DFT results

- amorphous HfO2 with 6.7 OH per nm², reaction O-H* + AlMe2(OiPr) → O-AlMe(OiPr)* + CH4 (AlMe2(OiPr) = isopropoxodimethylaluminium), 1.19 nm² cell: rev-vdW-DF2//r2SCAN+rVV10 (remark: r2SCAN+rVV10 missed its lab check on barriers; one patch of a glass that a learned potential made) transition-state energy (relative to the separated reactants) -1.44 eV
- a-Si<sub>3</sub>N<sub>4</sub> with 4.3 NH<sub>2</sub>/nm² and 4.3 NH/nm², reaction Ru(chd)(CO)3 → RuC9H8O3(NH2)* (in which the surface's Si-N bond parts, with what it took from the surface in brackets; Ru(chd)(CO)3 = tricarbonyl(1,3-cyclohexadiene)ruthenium) at a full inhibitor layer of acetylacetone (enol) (bound by Hacac + NH2* → C5H7O2* + NH3; 3.4 per nm²), less one molecule per cell,, slab cell with a surface area of 1.16 nm²: r2SCAN+rVV10 (remark: not checked against measurements; a lower path may exist; its edge-sharing tetrahedra may be unusually reactive; one patch of a glass that a learned potential made; the slab has a lower form) transition-state energy (relative to the separated reactants) 0.98 eV, activation barrier (from the adsorbed state) 1.77 eV, shift of the transition-state energy by the inhibitor (inhibited less uninhibited surface, each at its best site) 0.05 eV
- clean W(110), reaction [C2H3O2]* + MoCp2H2 → H* + [C2H3O2]MoH(C5H5)2* (MoCp2H2 = bis(cyclopentadienyl)dihydridomolybdenum) at a full inhibitor layer of acetic acid (bound by AcOH → C2H3O2* + ½ H2; 7.4 per nm²), less one molecule per cell,, slab cell with a surface area of 1.48 nm²: optB88-vdW//r2SCAN+rVV10 (remark: not checked against measurements; from a constrained structure, not a true saddle) transition-state energy (relative to the separated reactants) 7.12 eV, activation barrier (from the adsorbed state) 7.67 eV
- amorphous Al<sub>2</sub>O<sub>3</sub> film surface with an areal OH density of 7.2/nm², reaction O-H* + AlMe2(OiPr) → O-AlMe2* + iPrOH (AlMe2(OiPr) = isopropoxodimethylaluminium) at a full inhibitor layer of acetylacetone (enol) (bound by Hacac + OH* → C5H7O2* + H2O; 3.6 per nm²), slab cell with a surface area of 1.11 nm²: r2SCAN+rVV10 (remark: not checked against measurements; one patch of a glass that a learned potential made; the slab has a lower form) transition-state energy (relative to the separated reactants) 0.60 eV, activation barrier (from the adsorbed state) 2.22 eV, shift of the transition-state energy by the inhibitor (inhibited less uninhibited surface, each at its best site) 3.01 eV, reaction energy (from the separated reactants to the adsorbed products) -0.55 eV, reaction energy (from the separated reactants to the separated products) -0.92 eV
- amorphous SiO<sub>2</sub> film surface with an areal OH density of 4.1/nm², reaction [C2H3O2]* + Hf(MeCp)2Me(OMe) → Me* + [C2H3O2]Hf(MeCp)2(OMe) (Hf(MeCp)2Me(OMe) = methoxo(methyl)bis(methylcyclopentadienyl)hafnium) at a full inhibitor layer of acetic acid (bound by AcOH + OH* → C2H3O2* + H2O; 3.4 per nm²), less one molecule per cell,, slab cell with a surface area of 1.45 nm²: rev-vdW-DF2//r2SCAN+rVV10 (remark: not checked against measurements; an unconfirmed saddle; one patch of a glass that a learned potential made; the slab has a lower form) transition-state energy (relative to the separated reactants) 1.15 eV, activation barrier (from the adsorbed state) 2.12 eV
- amorphous TiO2, reaction Ti-O + NH3 → Ti-NH2 + H-O of one molecule with one Ti-O bond, at one 1.79 Å bond picked for a low product, with the attacked Ti bonded to 5 O, and the leaving O to 2 Ti at an angle of 138° to the bond: r2SCAN+rVV10 (remark: barely checked against measurements; a learned potential made the glass; other bonds change too; probably about 0.2 eV too low, to judge by coupled cluster on molecules; the search is unsure in glasses with a metal; the attacked bond doesn't fully break) transition-state energy (relative to the free gas and the empty glass) 0.92 eV, activation barrier (from the molecule's lowest state beside the bond) 1.68 eV
- clean Ru(0001), reaction HfCl4 → HfCl3* + Cl* at a full inhibitor layer of butanethiol (bound by BuSH → C4H9S* + ½ H2; 5.7 per nm²), less one molecule per cell,, slab cell with a surface area of 1.57 nm²: rev-vdW-DF2//r2SCAN+rVV10 (remark: not checked against measurements; the top may be a constrained point on the way into the layer) transition-state energy (relative to the separated reactants) 0.35 eV, shift of the transition-state energy by the inhibitor (inhibited less uninhibited surface, each at its best site) 2.68 eV
- clean TiN (100) facet, reaction Ru(dmbd)(CO)3 → Ru(CO)3* + dmbd* (Ru(dmbd)(CO)3 = tricarbonyl(2,3-dimethylbutadiene)ruthenium) at a full inhibitor layer of ethanol (bound by EtOH → C2H5O* + ½ H2; 6.7 per nm²), slab cell with a surface area of 1.78 nm²: r2SCAN+rVV10 (remark: not checked against measurements; from a constrained structure, not a true saddle) transition-state energy (relative to the separated reactants) 3.90 eV, activation barrier (from the adsorbed state) 4.34 eV, shift of the transition-state energy by the inhibitor (inhibited less uninhibited surface, each at its best site) 4.96 eV
- clean Cu(111), reaction [C6H4N3]* + Hf(NMe2)4 → NMe2* + [C6H4N3]Hf(NMe2)3* (Hf(NMe2)4 = tetrakis(dimethylamido)hafnium) at a full inhibitor layer of benzotriazole (bound by benzotriazole → C6H4N3* + ½ H2; 4.7 per nm²), less one molecule per cell,, slab cell with a surface area of 1.48 nm²: optB88-vdW//r2SCAN+rVV10 (remark: not checked against measurements; an unconfirmed saddle) transition-state energy (relative to the separated reactants) 1.16 eV, activation barrier (from the adsorbed state) 2.05 eV
- silicon-rich hydrogenated amorphous silicon nitride (SiN:H) with 13% H (modelled as Si52N56H16), reaction Si-H + HF → Si-F + H2 of one molecule with one Si-H bond, at one 1.48 Å bond picked as typical, with the attacked Si bonded to 1 H and 3 N, and the leaving H to 1 Si: r2SCAN+rVV10 (remark: barely checked against measurements; the glass is a bond-switching model; probably about 0.2 eV too low, to judge by coupled cluster on molecules) transition-state energy (relative to the free gas and the empty glass) 1.16 eV, activation barrier (from the molecule's lowest state beside the bond) 1.63 eV
- clean (001) surface of C54-type TiSi<sub>2</sub>, reaction HfCl4 → HfCl3* + Cl* at a full inhibitor layer of butanal (bound by butanal → C4H7O* + H*; 3.8 per nm²), less one molecule per cell,, slab cell with a surface area of 1.57 nm²: r2SCAN+rVV10 (remark: not checked against measurements; other bonds change too; the inhibitors move aside, over an unknown barrier; the slab has a lower form) transition-state energy (relative to the separated reactants) -2.12 eV, shift of the transition-state energy by the inhibitor (inhibited less uninhibited surface, each at its best site) 1.28 eV, reaction energy (from the separated reactants to the adsorbed products) -2.15 eV